Simulation summary

zirconium carbide (space group Fm-3m), Zn interstitial by RPBE on r2SCAN geometries (remark: not checked against measurements) => solution energy of Zn relative to bulk Zn 5.74 eV
platinum dialuminide (space group Fm-3m), vanadium substituting for Al, rich limits from the elemental reference phases or the onset of spontaneous vacancy formation, neglecting secondary compound phases by optB86b-vdW on r2SCAN geometries (remark: not checked against measurements) => heat of solution of bulk vanadium at the Pt-rich limit 0.30 eV, heat of solution of bulk vanadium at the Al-rich limit 1.63 eV
zirconium disilicide (space group Cmcm), boron trapped by the silicon vacancy, the lowest of the inequivalent Si sites, B next to 2 Si, including the vacancy's formation, B taken from α-rhombohedral B, removed Si referred to the pure element by r2SCAN+rVV10 on rescaled r2SCAN geometries (remark: not checked against measurements) => E<sub>sol</sub> (no ZPE) 0.29 eV
Mo3Si (space group Pm-3n), K on Si's site, rich limits set by the pure elements or spontaneous vacancies, ignoring other compounds by r2SCAN meta-GGA (remark: not checked against measurements) => heat of solution of bulk potassium at the Mo-rich limit 7.85 eV, heat of solution of bulk potassium at the Si-rich limit 9.17 eV
an extra Pt atom in amorphous Ru50Ta50, relaxed from the largest voids, mean over sites by RPBE on r2SCAN geometries (remark: not checked against measurements; a learned potential made the glass) => solution energy relative to bulk Pt -0.49 eV, solution energy at the saddle point of the lowest-barrier hop, relative to bulk Pt 0.84 eV
Ta<sub>2</sub>AlC (space group P6<sub>3</sub>/mmc), Ca substituting for Ta by RPBE on r2SCAN geometries (remark: not checked against measurements) => Ca impurity formation energy, referenced to bulk Ca and bulk Ta 2.01 eV
titanium disilicide (space group Cmcm), Zr substituting for Ti, rich limits from the elemental reference phases or the onset of spontaneous vacancy formation, neglecting secondary compound phases by r2SCAN meta-GGA (remark: not checked against measurements) => heat of solution of bulk zirconium at the Ti-rich limit -0.21 eV, heat of solution of bulk zirconium at the Si-rich limit -1.62 eV
RhAl (space group Pm-3m), Ru on Rh's site, rich limits set by the pure elements or spontaneous vacancies, ignoring other compounds by PBEsol on r2SCAN geometries (remark: not checked against measurements) => heat of solution of bulk ruthenium at the Rh-rich limit 0.38 eV, heat of solution of bulk ruthenium at the Al-rich limit -1.56 eV